Simulation summary

rev-vdW-DF2 run on pristine RuO₂(110), ordered monolayer of the carboxylic acid C7H6O2 (R-COOH → RCOO* + H*, R = phenyl, H* on a surface anion), 3.4 molecules/nm², 2 per cell (remark: this kind of calculation missed its lab check; r2SCAN+rVV10's magnetism here may be an artefact; without spin, though the layer may be magnetic) finished: coating thickness t (highest atom of the surface before coating to highest atom of the monolayer, H ignored) = 5.5 angstrom
rev-vdW-DF2 run on clean Pt(111), ordered monolayer of the phosphonic acid C12H11O3P (R-PO(OH)2 → RPO3H* + ½ H2, R = biphenyl-4-yl), 4.28 molecules/nm², 2 per cell (remark: this kind of calculation missed its lab check) finished: coating thickness t (highest atom of the surface before coating to highest atom of the monolayer, H ignored) = 10.8 angstrom
rev-vdW-DF2 run on bare AlN(10-10), ordered monolayer of the sulfonic acid C8H18O3S (R-SO3H → RSO3* + H*, R = octyl, H* on a surface anion), 4.32 molecules per nm², 2 per cell (remark: this kind of calculation missed its lab check) finished: coating thickness t (highest atom of the surface before coating to highest atom of the monolayer, H ignored) = 11.0 angstrom
rev-vdW-DF2 run on pristine GaN(10-10), ordered monolayer of the amine C8H19N (R-NH2 → RNH2*, R = octyl), 3.04 molecules/nm², 1 per cell (remark: this kind of calculation missed its lab check; protons moved, so the layer isn't quite the equation's product) finished: coating thickness t (highest atom of the surface before coating to highest atom of the monolayer, H ignored) = 7.0 angstrom
rev-vdW-DF2 run on clean Au(111), ordered monolayer of the alcohol C12H26O (R-OH → RO* + ½ H2, R = dodecyl), 4.58 molecules/nm², 1 per cell (remark: this kind of calculation missed its lab check; without the herringbone reconstruction) finished: coating thickness t (highest atom of the surface before coating to highest atom of the monolayer, H ignored) = 13.5 angstrom
rev-vdW-DF2 run on pristine NiAl(110), ordered monolayer of the phosphonic acid C12H27O3P (R-PO(OH)2 → RPO3* + H2, R = dodecyl), 3.46 molecules/nm², 2 per cell (remark: this kind of calculation missed its lab check; the molecules pull a cation off the surface, and may etch it) finished: coating thickness t (highest atom of the surface before coating to highest atom of the monolayer, H ignored) = 12.1 angstrom
rev-vdW-DF2 run on clean Ag(111), ordered monolayer of the carboxylic acid C12H24O2 (R-COOH → RCOO* + ½ H2, R = undecyl), 4.63 molecules/nm², 1 per cell (remark: this kind of calculation missed its lab check) finished: coating thickness t (highest atom of the surface before coating to highest atom of the monolayer, H ignored) = 14.2 angstrom
rev-vdW-DF2 run on pristine TiN(100), ordered monolayer of the phosphonic acid C18H39O3P (R-PO(OH)2 → RPO3H* + ½ H2, R = octadecyl), 3.74 molecules/nm², 1 per cell (remark: this kind of calculation missed its lab check) finished: coating thickness t (highest atom of the surface before coating to highest atom of the monolayer, H ignored) = 18.4 angstrom